{"compound": "argutite (germanium dioxide)", "system": "N incorporated on the O sublattice complexed with Si incorporated on the Ge sublattice (NO–SiGe), charge 0, spin 1/2, about C2v symmetry, nucleus: O with 3 Ge at 1.87 to 1.90 Å, 2.88 Å from the atom with the most spin, mean of 2 alike", "method": "HSE", "smallest-magnitude principal value of the ¹⁷O hyperfine tensor [MHz]": 2.25, "intermediate-magnitude principal value of the ¹⁷O hyperfine tensor [MHz]": 2.70, "¹⁷O A-tensor eigenvalue of largest magnitude [MHz]": 3.31, "core correction A1c to the ¹⁷O Fermi-contact hyperfine coupling [MHz]": -0.43}
{"compound": "single S adatom on the Mo(100) surface", "method": "GGA-PBEsol", "adatom–Mo bond length (shortest) at the lowest-barrier diffusion transition state [Å]": 2.32, "hTS of the easiest hop (zero at the clean surface's outermost atom) [Å]": 1.83, "Bader charge at the saddle point for the most favorable hop [e]": -0.77, "magnitude of the adatom's Hirshfeld magnetic moment (spin only) at the easiest hop's transition state [Bohr magnetons]": 0.00}
{"compound": "zinc blende Si₀.₅Ge₀.₅", "system": "Ni incorporated on the Si sublattice (NiSi), an ordered alloy, charge +1, spin 1/2, about C3v symmetry, nucleus: Ni with 4 Ge at 2.31 to 2.35 Å, part of the defect and with the most spin", "method": "HSE", "remark": "sensitive to the k-mesh", "spin density integrated over the atom's Voronoi cell [electrons]": 0.688, "atomic s spin population ρs (PAW sphere) [electrons]": 0.002, "net p-electron spin within the atom's projector augmented-wave sphere [electrons]": 0.036, "d-projected spin magnetization within the atom's PAW sphere [electrons]": 0.544}
{"compound": "glassy Ga₂O₃", "system": "O atom (bonded to 3 Ga; 3.62 Å from the defect) at an O vacancy (charge +2; the missing O was bonded to 3 Ga; nearest metals Ga at 2.3 Å, Ga at 2.3 Å, Ga at 2.5 Å, Ga at 3.1 Å and Ga at 3.1 Å)", "method": "r²SCAN", "remark": "not checked against measurements; a learned potential made the glass; without the cell's charged background, about 0.2 eV higher per unit of positive charge; with the core hole its sign may differ", "initial-state O 1s core-level binding energy shift relative to the O average in the defect-free film [eV]": 0.45, "O 1s binding energy shift in the initial-state approximation, relative to the same atom without the defect [eV]": 0.41}
{"compound": "surface-hydroxylated α-Al₂O₃(0001) with bridge-bonded OH at an areal density of 15.3 nm⁻²", "system": "band of the O-H stretch of OH bonded to two Al (the higher in wavenumber of 2 such; 2 modes per cell) at the reacting site before the step O-H* + RuCp2 → O-Ru(C5H5)* + CpH, A_cell = 1.4 nm²", "method": "GGA-PBEsol", "remark": "such values missed their lab check in r2SCAN+rVV10", "intensity-weighted average harmonic wavenumber [cm^-1]": 3757}
{"compound": "reaction Cu(Me-amd)* → Cu* + Me-amd* on Al-terminated θ-CuAl2(001) precovered with 2.7 CH3CH(CH2)CH3 per nm²", "system": "1.46 nm² cell, Me-amd: N,N'-dimethylacetamidinate", "method": "optB88-vdW//rev-vdW-DF2", "remark": "the same calculation in rev-vdW-DF2 missed its lab check on clean surfaces' barriers; the saddle has no imaginary mode on a rigid slab; the surface itself rearranges; the search may have missed a lower arrangement of the layer", "TS energy vs. gas-phase reactant [eV]": -4.52}
{"compound": "Si-O bond breaking by H₃PO₄(aq) in SiO₂ modeled as a SiF₃-OSiH₃ cluster", "system": "no extra explicit waters, [etchant] = 1 mol/L, by an associative mechanism", "method": "DLPNO-CCSD(T)/CBS//B3LYP-D4 plus ωB97M-V/SMD solvation", "remark": "this method missed its lab check", "effective activation Gibbs energy at 25 °C (maximum rise above the lowest preceding minimum, reactants included) [kJ mol⁻¹]": 62.0, "log10 of the per-bond transition state theory rate in s⁻¹ at 25 °C in 1 M etchant": 1.9}
{"compound": "Ru(101̄0) with a terrace F coverage of 1.1 nm⁻²", "system": "etch step *RuO + *F → RuOF(g) (the Ru is an adatom, and takes F from the terrace), A = 0.92 nm² per surface cell", "method": "rev-vdW-DF2//r²SCAN+rVV10", "remark": "not checked against measurements; its electronic state is in doubt; r2SCAN+rVV10's magnetism here may be an artefact; the open-shell product is less sure", "reaction energy including product desorption [eV]": 6.00, "energy cost of releasing the gaseous product from its lowest adsorbed form found [eV]": 6.36}
{"compound": "bare Cu(111) surface", "system": "Ge atom (bonded to 2 Cl, and to 3 Cu of the surface) of intact adsorbed GeCl2, at a coverage of 1.14/nm²", "method": "r²SCAN+rVV10", "remark": "at best metastable, as a reacted form is lower", "distance from Ge to its nearest bonded Cl neighbour [Å]": 2.38, "longest Ge–Cl bond length [Å]": 2.39, "smallest r(Ge–Cu) to a substrate atom [Å]": 2.39, "longest Ge–Cu(surf) bond length [Å]": 2.83, "z − z(top heavy atom of the adsorbate-free surface) [Å]": 2.2}
{"compound": "aqueous cleavage of the Ge-O bond of GeH(GeH3)2-OH (a cluster model of germanium) by acid hydrolysis with H3O⁺", "system": "3 extra explicit H2O, [etchant] = 1 M, associative pathway", "method": "PBE0-D3(BJ)/SMD//B3LYP-D4", "remark": "this method missed its lab check", "G_rel of the reactant complex (RC) at 25 °C, with the infinitely separated reactants set to zero [kJ mol⁻¹]": 11.9, "free energy of the adduct intermediate relative to the isolated reactants at 25 °C [kJ mol⁻¹]": 20.8, "ΔG(separated reactants → product complex) at 25 °C [kJ mol⁻¹]": 13.4}
{"compound": "isolated slab with 6 metal-atom layers built from bulk ferroelectric Pca21 ZrO₂ in the (100) orientation", "system": "Ps ∥ c, clean 1×2 surface supercell, 1 Ta_Zr and 1 N_O per 51 Å² cell, placed in the surface cation layer", "method": "r²SCAN+rVV10", "remark": "this method missed its lab check; the doped film is only metastable with the dopants in the middle", "segregation energy relative to the film midplane, with E_seg < 0 meaning segregation is favourable [eV per Ta]": -0.566}
{"compound": "amorphous In-Ga-O with In:Ga = 1:1", "system": "Ga atom (bonded to 4 O at 1.77 to 1.90 Å), non-defective cell, melt-quench realization 5", "method": "HSE06 on r²SCAN geometries", "remark": "such values missed their lab check; a learned potential made the glass", "⁷¹Ga QCC (C_Q) [MHz]": 26.1}
{"compound": "amorphous W₅₀Si₂₀N₃₀ with one W atom replaced by Sn", "system": "site-averaged", "method": "RPBE on r²SCAN geometries", "remark": "not checked against measurements; a learned potential made the glass; only 1 site gave a value; sites were chosen for an easy hop of the host's atom", "binding energy of the solute–V_W pair at neighbouring sites (positive = bound) [eV]": 0.61, "migration barrier into a neighboring W vacancy [eV]": 0.84, "Ea(vacancy hop) − Ea(W self-hop), from barrier difference minus vacancy binding [eV]": -1.86}
{"compound": "O at the Σ3 (112)[11̄0] symmetric tilt grain boundary (coherent twin) in bcc W", "system": "solute coverage 1.36 atoms/nm²", "method": "GGA-PBEsol", "remark": "the same calculation in r2SCAN missed its lab check", "solute segregation energy from its most stable site in bulk W to the most favourable segregation site (negative for exothermic segregation) [eV]": -1.67}
{"compound": "(011̄2) face of α-AlF₃ after addition of one AlF₃ formula unit", "system": "reaction Al(N2H4)* + N2H4(g) → Al(N2H4)2* at the added Al atom (originally bonded to 5 F), A = 1.92 nm² per surface cell", "method": "HSE06-D3(BJ)//r²SCAN+rVV10", "remark": "not checked against measurements; a state may be metastable", "ligand uptake energy (negative = exothermic) [eV]": -1.91}
{"compound": "freestanding Hf₀.₅Zr₀.₅O₂ membrane with (100) faces and 6 cation layers, derived from the antipolar orthorhombic Pbca polymorph", "system": "Miller indices referred to a 10.0 × 5.2 × 5.1 Å cell, alternating Hf and Zr planes, 1 O adsorbed as peroxide per 27 Å² cell on each surface", "method": "r²SCAN+rVV10", "remark": "not checked against measurements", "mean QTAIM charge of the cations in cation plane 1 from the surface (top and bottom averaged) [e]": 2.62, "mean QTAIM charge of the cations in cation plane 2 from the surface (top and bottom averaged) [e]": 2.67, "mean QTAIM charge of the cations in cation plane 3 from the surface (top and bottom averaged) [e]": 2.67}
{"compound": "silver interstitial in amorphous Zn₂SiO₄", "system": "averaged over the lowest-energy site in each cell", "method": "DD-PBE0 on r²SCAN geometries", "remark": "not checked against measurements; a learned potential made the glass; a charge between them is left out, as it didn't stay on the guest", "(+/−) defect level above the top of the valence band [eV]": 4.59}
{"compound": "GaAlSb2", "space_group": "P-4m2", "system": "interstitial B, an ordered alloy", "method": "DD-RSH-CAM", "remark": "a lower state may be missing; a further charge may be stable; this method missed its lab check", "lower end of the stable charge-state range [e]": -1}
{"compound": "H-covered Ge(110) surface, apart from the reacting sites", "system": "reaction F* + H* → HF(g) (recombinative desorption) at two top atoms that face each other across a trough (Ge-F and Sn-H), lateral cell area of 1.36 nm²", "method": "HSE06-D3(BJ)//r²SCAN+rVV10 with a ωB97M-V cluster correction", "remark": "r2SCAN+rVV10 missed its lab check on barriers", "Ea [eV]": 1.40, "Eb,rev referenced to the adsorbed products [eV]": 0.09, "overall activation energy, largest rise from any state to a later one, with desorption included [eV]": 2.16}
{"compound": "amorphous In-Ga-Zn oxide (In:Ga:Zn = 2:3:1)", "system": "In atom (bonded to 5 O at 2.01 to 2.43 Å), defect-free, quenched sample 6", "method": "HSE06 on r²SCAN geometries", "remark": "such values missed their lab check, which had only other elements; a learned potential made the glass; the sign means little, as η is near 1", "¹¹⁵In quadrupolar coupling constant C_Q [MHz]": -440}
{"compound": "anatase (titanium dioxide)", "system": "Co incorporated on the Ti sublattice (CoTi), charge -1, spin 2, about Cs symmetry, nucleus: Ti with 6 O at 1.87 to 2.00 Å, 3.78 Å from the atom with the most spin", "method": "DD-PBE0 on HSE06 geometries", "remark": "hardly checked against measurements for such a metal", "isotropic HFCC of titanium-47 [MHz]": -0.94, "⁴⁷Ti anisotropic hyperfine coupling b (A∥ = a + 2b) [MHz]": -0.24}
{"compound": "rearranged form of bare monoclinic HfO2(001), then modified (O replaced by 2 F: 2.8 per nm²)", "system": "recoil ejection of HfF from the surface, kick along the outward normal to the group HfF as a whole with ligands that it shared with its neighbours, which has 4 Hf-O, 1 Hf-F and 1 F-Hf bonds to the surface and whose Hf lies 1.21 Å below the highest atom, 1.06 nm² cell at 0 K, one trajectory after a recoil of 21.16 eV, the departing fragment being the kicked atoms with any ligands that hung on them, less any that have broken away", "method": "r²SCAN molecular dynamics", "decelerating force on the departing fragment at 115.41 fs [eV/Å]": 2.35, "decelerating force on the departing fragment at 140.88 fs [eV/Å]": 2.60, "decelerating force on the departing fragment at 175.97 fs [eV/Å]": -1.27, "decelerating force on the departing fragment at 207.69 fs [eV/Å]": 0.89, "decelerating force on the departing fragment at 242.48 fs [eV/Å]": 1.25}
{"compound": "pre-reactive complex for gas-phase ligand exchange between VCl₄ and AlH(CH₃)₂ to form VHCl₃ and Al(CH₃)₂Cl", "system": "total electron spin 1/2", "method": "ωB97M-V//ωB97X-D3(BJ)", "remark": "not checked against measurements", "H − H(separated reactants) at 298 K [kJ mol⁻¹]": -22.1}
{"compound": "gaseous WClBr2", "system": "name: dibromochlorotungsten", "method": "G0W0@ωB97X-D3(BJ)//ωB97X-D3(BJ)", "remark": "not checked against measurements", "binding energy of occupied level 7, counted from the highest, with levels of like energy grouped [eV]": 12.3, "binding energy of occupied level 8, counted from the highest, with levels of like energy grouped [eV]": 13.0, "binding energy of occupied level 9, counted from the highest, with levels of like energy grouped [eV]": 13.1, "binding energy of occupied level 10, counted from the highest, with levels of like energy grouped [eV]": 13.3, "binding energy of occupied level 11, counted from the highest, with levels of like energy grouped [eV]": 14.1, "binding energy of occupied level 12, counted from the highest, with levels of like energy grouped [eV]": 24.2}